Formula	Space group	System	Method	Result	expt.
Fe3Mn	C2/m	-	PET-OMat-S (machine-learned potential)	formation energy 0.07 eV/atom	-
(1 1 0)-oriented zinc blende CdSe surface	-	4.3 Å film	PBE0@PBE	electron affinity χ 3.20 eV	CdSe (P63mc): electron affinity = 4.95 eV (approximate value)